Simulation summary

| Compound | Symmetry | System | Theory | ²⁷Al C$_Q$ [MHz] | Integrated spin magnetization in the atom's Voronoi volume [electrons] |
|---|---|---|---|---|---|
| α-Al$_2$O$_3$ | - | nearest-neighbor Ca$_{Al}$–Ga$_{Al}$ pair, charge 0, spin 1/2, about C1 symmetry, nucleus: Al with 6 O at 1.84 to 1.95 Å, 1.95 Å from the atom with the most spin | DD-PBE0 on HSE06 geometries | 4.42 | 0.002 |
| wurtzite AlN | P6$_3$mc, hexagonal | nearest-neighbor Be$_{Al}$–S$_{N}$ pair, charge +1, spin 1/2, about Cs symmetry, nucleus: Al with 4 N at 1.89 to 1.90 Å, 1.9 Å from the atom with the most spin | PBEsol on HSE06 geometries | 2.96 | -0.001 |